Within WC, neutral iron on the titanium site in TiFe4In [F-43m] (24-atom cell) (remark: doubtful) is found to have a N(E) within ~0.4 eV of EF of 0.832 states/eV per atom, a DOS spin polarization near EF of -5.06 %, a total spin moment ms of the cell of 30.51 μ_B and a largest atomic spin magnetic moment of 2.767 μ_B.